- bixbyite indium(III) oxide in Ia-3, #206, Hf–O defect pair (Hf_In–O_i), charge 0, spin 1/2, on the In site with 6 O at a mean 2.19 Å, about C1 symmetry, nucleus: In with 6 O at 2.12 to 2.27 Å, 2.58 Å from the atom with the most spin: PBEsol on HSE06 geometries (remark: this charge is never the stable one; the isotropic part lacks core polarization) isotropic part of the ¹¹⁵In hyperfine interaction -49.4 MHz, b(¹¹⁵In) (A∥ = a + 2b) 3.12 MHz